First-principles data

We ran PBEsol+SOC on InGeSb2 [R-3m] and found that its N(E) within ~0.2 eV of E_F is 0.511 states/eV per atom and its Fermi-surface average of v_F is 9.644 10⁵ m/s.

We ran rVV10 on N2O2S3 [#15] (at a pressure of 8 GPa) and found that its frequency of the lowest Γ-point optical mode (negative values denote imaginary frequencies) is 64.03 1/cm.

When IrPbRhTi [#119] is calculated with LDA, the average volume per atom is 15.6 Å³/atom.

When Ag2Ba2Cl2SeTe [#99] is calculated with HISS+SOC, the average volume per atom is 28.1 Å³/atom.